Ti2AlC MAX phase (space group P63/mmc), Sc substituting for Ti, 25% Sc | r2SCAN+D3(BJ)-ATM | DOS within ~0.4 eV of E_F 0.451 states/eV per atom
stannite copper cadmium germanium sulfide | PBEsol | min. optical phonon freq. at Γ (imag. as negative) 58.15 cm-1
ZrTe (space group P-6m2), Ca substituting for Zr, 25% Ca | r²SCAN | DOS within ~0.4 eV of E_F 0.675 states/eV per atom
PtAg2Cu3 (space group Cm), Pd substituting for Pt, 1 in 9 | BEEF-vdW (remark: doubtful: it includes the strain energy of another functional's geometry) | substitution energy E_sub 0.08 eV
Fe₂Co (space group P-6m2), (11-20)-oriented surface, 4.9 Å thick | r²SCAN (remark: doubtful) | DOS within ~0.2 eV of E_F 0.628 states/eV per atom | spin polarization near E_F -40.77 % | largest local magnetic moment (spin contribution) 3.215 Bohr magnetons
CdHfF₆, slab cut parallel to the (001) plane, approximately 8 Å thick | LDA | E_vac − E_CBM 5.02 eV
Co₄NiAl₅ (space group P4/mmm), (1 1 0)-oriented surface, 6.0 Å thick | HSE06 (remark: doubtful: it includes the strain energy of another functional's geometry) | surface energy 2.31 J/m^2
GaAl₂PAs₂ (space group P3m1), cadmium-for-gallium substitution (Cd_{Ga}) (next to 1 As and 3 P), 1-in-8 replacement | HSE06 | calculated max. energy gap near E_F 1.900 eV | calculated energy of the lowest unoccupied state relative to the highest occupied state 0.000 eV
Fe₃PtNi₂, slab cut parallel to the (110) plane, slab thickness of about 7 Å, indexed in the ordered cell, Fe atoms nearest the surface replaced with Ru | PBEsol | net magnetization 1.20 Bohr magnetons per atom
Ni3Sn2Sb2 (space group Cm), (010) surface, 10.1 Å film | HSE06 | DOS within ~0.2 eV of E_F 0.375 states/eV per atom
MnAu₄Al₂ (space group I4/mmm), magnesium-for-manganese substitution (Mg_{Mn}), 1-in-4 replacement | HSE06 (remark: doubtful: it relaxed to a cell whose proportions differ from the given one's by over 8%) | DOS within ~0.4 eV of E_F 0.293 states/eV per atom | spin polarization near E_F -0.88 % | M_tot per cell 4.815 Bohr magnetons | largest local magnetic moment (spin contribution) 4.433 Bohr magnetons
In₂Al₂SSe₃ (space group Pm) | rev-vdW-DF2 | enthalpy of formation -0.68 eV/atom
FeTa2S6 (space group Cm) | HSE06+D3 | polycrystalline shear modulus in the Voigt-Reuss-Hill approximation 24.14 GPa | E_Hill 61.19 GPa | Poisson's ratio (Voigt–Reuss–Hill average) 0.268
SrPt4As6 (space group C2/c), Sn substituting for As (site 2 of 3), 1 in 24 | PET-OMat-S+D3(BJ) (machine-learned potential) | substitution energy E_sub 0.83 eV
Ta₂O₅ (tantalum pentoxide) (space group Cmmm), manganese-for-tantalum substitution (Mn_{Ta}), 1-in-12 replacement | PBEsol+U | M_tot per cell 2 Bohr magnetons | largest local magnetic moment (spin contribution) 2.741 Bohr magnetons
Zr2NbSe6 (space group C2/m) | BEEF-vdW | DOS within ~0.2 eV of E_F 0.393 states/eV per atom